First-principles data

YSc2Ga2N5 (R3m, #160) | DFT-PBEsol | mean electron mass: 0.41 m_e
LaYGeI2, sheet, +0.75% biaxial strain in its plane | DFT (r2SCAN) (remark: doubtful) | ionization energy: 5.07 eV
LiPbAlBi2 (Pmmm, #47), (001) in-plane biaxial strain of +2.4% | DFT-PBEsol (remark: doubtful: the k-mesh, or the interpolation on it, may be too coarse) | density of states within about 0.2 eV of the Fermi level: 0.553 states/eV per atom
ordered In0.25Al0.75As (R3m, #160), (0001) in-plane biaxial strain of -1.6% | DFT-PBE | lattice constant a: 4.064 Å | lattice constant c: 40.88 Å | density: 4.221 g/cm³ | mean distance to the nearest neighbour: 2.491 Å | shortest distance from In to its first shell of neighbours: 2.582 Å | longest distance from In to its first shell of neighbours: 2.662 Å